Computed values

1. Ni5SnO4(BO3)2 (space group Pnma): r2SCAN+U rms displacement at 298 K (B, a) 0.064 Å, rms displacement at 298 K (B, b) 0.071 Å, rms displacement at 298 K (B, c) 0.061 Å, rms displacement at 298 K (O, a) 0.067 Å, rms displacement at 298 K (O, b) 0.079 Å, rms displacement at 298 K (O, c) 0.065 Å
2. denningite-type CuMnTe4O10: r2SCAN+U rms displacement at 298 K (Cu, c) 0.071 Å, rms displacement at 298 K (Cu, perpendicular to c) 0.112 Å, rms displacement at 298 K (Mn, c) 0.078 Å, rms displacement at 298 K (Mn, perpendicular to c) 0.104 Å, rms displacement at 298 K (Te, c) 0.079 Å, rms displacement at 298 K (Te, perpendicular to c) 0.094 Å
3. NiMnCr2O6 (space group R3): r2SCAN+U rms displacement at 298 K (Ni, c) 0.063 Å, rms displacement at 298 K (Ni, perpendicular to c) 0.059 Å, rms displacement at 298 K (Mn, c) 0.051 Å, rms displacement at 298 K (Mn, perpendicular to c) 0.050 Å, rms displacement at 298 K (Cr, c) 0.053 Å, rms displacement at 298 K (Cr, perpendicular to c) 0.052 Å
4. VAu4 (space group I4/m): r2SCAN rms displacement at 298 K (V, c) 0.086 Å, rms displacement at 298 K (V, perpendicular to c) 0.088 Å, rms displacement at 298 K (Au, c) 0.087 Å, rms displacement at 298 K (Au, perpendicular to c) 0.089 Å
5. YBiO3 (space group R-3): r2SCAN rms displacement at 298 K (Y, c) 0.086 Å, rms displacement at 298 K (Y, perpendicular to c) 0.071 Å, rms displacement at 298 K (Bi, c) 0.087 Å, rms displacement at 298 K (Bi, perpendicular to c) 0.086 Å, rms displacement at 298 K (O, c) 0.102 Å, rms displacement at 298 K (O, perpendicular to c) 0.097 Å
6. DyRh4B4 (space group P42/nmc): r2SCAN rms displacement at 298 K (Dy, c) 0.066 Å, rms displacement at 298 K (Dy, perpendicular to c) 0.079 Å, rms displacement at 298 K (Rh, c) 0.067 Å, rms displacement at 298 K (Rh, perpendicular to c) 0.067 Å, rms displacement at 298 K (B, c) 0.085 Å, rms displacement at 298 K (B, perpendicular to c) 0.082 Å
7. Sc3AsSe2 (space group Immm): r2SCAN rms displacement at 298 K (Sc, a) 0.091 Å, rms displacement at 298 K (Sc, b) 0.090 Å, rms displacement at 298 K (Sc, c) 0.089 Å, rms displacement at 298 K (As, a) 0.075 Å, rms displacement at 298 K (As, b) 0.076 Å, rms displacement at 298 K (As, c) 0.078 Å
8. Y2MgMnO6 (space group P21/c): r2SCAN+U rms displacement at 298 K (Mn, a) 0.052 Å, rms displacement at 298 K (Mn, b) 0.052 Å, rms displacement at 298 K (Mn, c) 0.052 Å, rms displacement at 298 K (O, a) 0.072 Å, rms displacement at 298 K (O, b) 0.070 Å, rms displacement at 298 K (O, c) 0.072 Å
9. BaSrAg2S2F2 (space group P4mm): r2SCAN rms displacement at 298 K (S, c) 0.105 Å, rms displacement at 298 K (S, perpendicular to c) 0.102 Å, rms displacement at 298 K (F, c) 0.111 Å, rms displacement at 298 K (F, perpendicular to c) 0.104 Å
10. LaPN2 (space group C2/c): r2SCAN rms displacement at 298 K (La, a) 0.084 Å, rms displacement at 298 K (La, b) 0.085 Å, rms displacement at 298 K (La, c) 0.075 Å, rms displacement at 298 K (P, a) 0.095 Å, rms displacement at 298 K (P, b) 0.087 Å, rms displacement at 298 K (P, c) 0.108 Å
11. SrZnVF6 (space group P312): r2SCAN+U rms displacement at 298 K (Sr, c) 0.085 Å, rms displacement at 298 K (Sr, perpendicular to c) 0.103 Å, rms displacement at 298 K (Zn, c) 0.113 Å, rms displacement at 298 K (Zn, perpendicular to c) 0.093 Å, rms displacement at 298 K (V, c) 0.105 Å, rms displacement at 298 K (V, perpendicular to c) 0.088 Å
12. Ba2Cu2HfS5 (space group C2/m): r2SCAN rms displacement at 298 K (Ba, a) 0.106 Å, rms displacement at 298 K (Ba, b) 0.088 Å, rms displacement at 298 K (Ba, c) 0.132 Å, rms displacement at 298 K (Cu, a) 0.110 Å, rms displacement at 298 K (Cu, b) 0.124 Å, rms displacement at 298 K (Cu, c) 0.107 Å
13. InGeWO6 (space group P42nm): r2SCAN+U rms displacement at 298 K (O, c) 0.063 Å, rms displacement at 298 K (O, perpendicular to c) 0.072 Å
14. EuNi2As2 (space group I4/mmm): r2SCAN rms displacement at 298 K (Eu, c) 0.086 Å, rms displacement at 298 K (Eu, perpendicular to c) 0.080 Å, rms displacement at 298 K (Ni, c) 0.100 Å, rms displacement at 298 K (Ni, perpendicular to c) 0.121 Å, rms displacement at 298 K (As, c) 0.093 Å, rms displacement at 298 K (As, perpendicular to c) 0.096 Å
15. KYSiS4 (space group P21): r2SCAN rms displacement at 298 K (Si, a) 0.094 Å, rms displacement at 298 K (Si, b) 0.100 Å, rms displacement at 298 K (Si, c) 0.108 Å, rms displacement at 298 K (S, a) 0.108 Å, rms displacement at 298 K (S, b) 0.118 Å, rms displacement at 298 K (S, c) 0.117 Å
16. CaAl2Te4 (space group P4/nbm): r2SCAN+rVV10 rms displacement at 298 K (Ca, c) 0.163 Å, rms displacement at 298 K (Ca, perpendicular to c) 0.140 Å, rms displacement at 298 K (Al, c) 0.094 Å, rms displacement at 298 K (Al, perpendicular to c) 0.121 Å, rms displacement at 298 K (Te, c) 0.104 Å, rms displacement at 298 K (Te, perpendicular to c) 0.118 Å
17. Ba3SrSn2 (space group Ibam): r2SCAN rms displacement at 298 K (Ba, a) 0.174 Å, rms displacement at 298 K (Ba, b) 0.133 Å, rms displacement at 298 K (Ba, c) 0.171 Å, rms displacement at 298 K (Sr, a) 0.125 Å, rms displacement at 298 K (Sr, b) 0.136 Å, rms displacement at 298 K (Sr, c) 0.118 Å
18. AgMg2GaSe4 (space group I-42m): r2SCAN+rVV10 rms displacement at 298 K (Ag, c) 0.187 Å, rms displacement at 298 K (Ag, perpendicular to c) 0.164 Å, rms displacement at 298 K (Mg, c) 0.131 Å, rms displacement at 298 K (Mg, perpendicular to c) 0.127 Å, rms displacement at 298 K (Ga, c) 0.110 Å, rms displacement at 298 K (Ga, perpendicular to c) 0.113 Å
19. melilite-type K2CoV2O7: r2SCAN+U rms displacement at 298 K (O, c) 0.133 Å, rms displacement at 298 K (O, perpendicular to c) 0.138 Å
20. Bi2TiO5 (space group Cmc21): r2SCAN rms displacement at 298 K (Bi, a) 0.093 Å, rms displacement at 298 K (Bi, b) 0.089 Å, rms displacement at 298 K (Bi, c) 0.095 Å, rms displacement at 298 K (Ti, a) 0.077 Å, rms displacement at 298 K (Ti, b) 0.079 Å, rms displacement at 298 K (Ti, c) 0.083 Å
21. CaIrO3-type sodium trifluorozincate: r2SCAN rms displacement at 298 K (F, a) 0.101 Å, rms displacement at 298 K (F, b) 0.105 Å, rms displacement at 298 K (F, c) 0.107 Å
22. Ta2Sb2S7 (space group Imm2): r2SCAN+rVV10 rms displacement at 298 K (S, a) 0.085 Å, rms displacement at 298 K (S, b) 0.092 Å, rms displacement at 298 K (S, c) 0.118 Å
23. C4H4CuN4O6 (space group Pmna): r2SCAN+rVV10 rms displacement at 298 K (H, a) 0.166 Å, rms displacement at 298 K (H, b) 0.213 Å, rms displacement at 298 K (H, c) 0.231 Å
24. Cs2Rb3KI6 (space group C2/m): r2SCAN+rVV10 rms displacement at 298 K (Cs, a) 0.194 Å, rms displacement at 298 K (Cs, b) 0.194 Å, rms displacement at 298 K (Cs, c) 0.189 Å, rms displacement at 298 K (Rb, a) 0.195 Å, rms displacement at 298 K (Rb, b) 0.194 Å, rms displacement at 298 K (Rb, c) 0.196 Å